* ZnTe (F-43m) with N replacing 3.12% of the Te atoms (5.6×10²⁰ cm⁻³), ordered neutral dopants, r2SCAN+rVV10 lattice parameters of the pristine host, spin-orbit coupling neglected: r2SCAN (remark: not checked against measurements) doping-induced valence band edge shift (aligned at the host cores) -0.009 eV, VBM spectral weight 94 %, fraction of the valence band edge state on nitrogen 1.3 %, CBM shift upon doping, with host-core alignment -0.458 eV, Bloch character retained by the conduction band edge 58 %, N contribution to the conduction band minimum 5.0 %
* Co(iPr-amd)2 adsorbed on Co/Si-terminated CoSi(100) precovered with 0.6 iPr-amd per nm², 1.56 nm² cell, iPr-amd: N,N'-diisopropylacetamidinate: rev-vdW-DF2 (remark: this method missed its lab check on clean surfaces; an adsorbed state may be short-lived) ΔE_ads (negative for stable adsorption) -2.91 eV
* H-decorated V_O near the interface between the (100) face of orthorhombic Hf0.5Zr0.5O2 and amorphous SiO2, a-SiO2 side of interface 1, d = 5.7 Å: HISS (remark: one site in one model; the passivant doesn't stay bonded at the defect; includes a wider rearrangement of the stack; the same calculation in HSE06 missed its lab check) thermodynamic transition level (+3/+1) with respect to the valence band maximum of orthorhombic Hf0.5Zr0.5O2 2.82 eV
* isolated slab with 6 metal-atom layers built from bulk P42/nmc Hf0.5Zr0.5O2 in the (101) orientation, indexed on a 3.6 × 3.6 × 5.2 Å cell, Hf and Zr in alternate planes, with 2 H2O taken up on each face, doped with 2 La for Hf and 1 O vacancy per 45 Å² cell, dopants in the outermost cation layer at the face with the higher vacuum level before doping: r²SCAN+rVV10 (remark: not checked against measurements; includes a lasting rearrangement of the host) mean effective coordination number (ECoN) of La 6.85, mean lanthanum bond length ⟨d⟩ 2.444 Å, mean QTAIM charge of La 2.17 e, nearest-neighbor La–La distance 3.63 Å, minimum distance between La and the oxygen vacancy 2.51 Å, mean bond-vector change far from the dopant atoms 0.02 Å